{"compound": "molybdenum monocarbide", "space_group": "P-6m2", "system": "Ge_{C} defect, Δμi ≤ 0 and vacancy E_f ≥ 0 as the only bounds on the rich limits, no limits from other compounds", "method": "DFT-r2SCAN", "remark": "not checked against measurements", "dissolution energy of Ge from bulk Ge (Mo-rich) [eV]": 3.51, "dissolution energy of Ge from bulk Ge (C-rich) [eV]": 3.94}
{"compound": "Ta4N3", "space_group": "I4/mmm", "system": "Ag_{i} defect, ordered-vacancy NaCl-type structure", "method": "PBEsol on r2SCAN geometries", "remark": "not checked against measurements", "E_sol(Ag) vs. bulk Ag [eV]": 6.46}
{"compound": "IrSi", "space_group": "Pnma", "system": "Ni on Ir's site", "method": "RPBE on r2SCAN geometries", "remark": "not checked against measurements", "Ni impurity formation energy, referenced to bulk Ni and bulk Ir [eV]": 0.07}
{"compound": "TiSi2", "space_group": "Fddd", "system": "Cr on Ti's site", "method": "RPBE on r2SCAN geometries", "remark": "not checked against measurements", "Cr impurity formation energy, referenced to bulk Cr and bulk Ti [eV]": 0.93}
{"compound": "trimolybdenum silicide", "space_group": "Pm-3n", "system": "Mn_{Si} defect, Δμi ≤ 0 and vacancy E_f ≥ 0 as the only bounds on the rich limits, no limits from other compounds", "method": "PBEsol on r2SCAN geometries", "remark": "not checked against measurements", "dissolution energy of Mn from bulk Mn (Mo-rich) [eV]": 0.33, "dissolution energy of Mn from bulk Mn (Si-rich) [eV]": 1.81}
{"compound": "tungsten carbide", "space_group": "P-6m2", "system": "Ge_{C} defect", "method": "RPBE on r2SCAN geometries", "remark": "not checked against measurements", "defect formation energy of dissolved Ge, carbon chemical potential from diamond, Ge from its bulk [eV]": 4.72}
{"compound": "RuTi", "space_group": "Pm-3m", "system": "Sc on Ti's site", "method": "PBEsol on r2SCAN geometries", "remark": "not checked against measurements", "Sc impurity formation energy, referenced to bulk Sc and bulk Ti [eV]": 0.28}
{"compound": "interstitially incorporated Mo in amorphous Sc2O3", "system": "q = +2 e, Fermi level in mid-gap, arithmetic mean over the global-minimum sites of the cells", "method": "DFT-r2SCAN", "remark": "not checked against measurements; a learned potential made the glass; charge or spin leaves the guest in some cells", "incorporation energy with respect to bulk Mo [eV]": 0.96, "solution energy referenced to the isolated Mo atom [eV]": -4.66}